Calculated properties

1. WPt$_6$Cu$_5$ in Cmmm, #65: r²SCAN W 5d partial density of states at the Fermi level per eV per W atom 1.04, Pt 5d partial density of states at the Fermi level per eV per Pt atom 0.38, Cu 3d partial density of states at the Fermi level per eV per Cu atom 0.20
2. LaMg$_9$Rh$_2$ in I4$_1$/amd, #141: r²SCAN mean atomic volume 21.1 A^3/atom
3. Dy2ZnS4 in Pnma: r²SCAN elastic constant C$_{11}$ 101 GPa, elastic constant C$_{12}$ 52.4 GPa, elastic constant C$_{13}$ 52.4 GPa, elastic constant C$_{22}$ 112 GPa, elastic constant C$_{23}$ 52.7 GPa, elastic constant C$_{33}$ 123 GPa
4. SrTiTeO$_6$ in P312, #149: r²SCAN average Sr Bader charge 1.72 e, average Ti Bader charge 2.35 e, average Te Bader charge 3.44 e, average O Bader charge -1.25 e
5. UCoGe in P6$_3$/mmc, #194: r²SCAN bulk modulus B$_0$ 108 GPa
6. Rb3U3ZrS8 in R-3m: r2SCAN+rVV10 S 3p PDOS per atom integrated over occupied states 4.7, mean energy of the filled sulfur 3p states measured from the Fermi level -3.96 eV
7. LiNd$_4$AgO$_8$ in Cmmm, #65: r²SCAN energy separation between the two highest valence bands 0.00 eV
8. Sr$_{11}$Au$_4$In$_9$ in Cmmm, #65: r²SCAN average Sr Bader charge 1.30 e, average Au Bader charge -1.33 e, average In Bader charge -1.00 e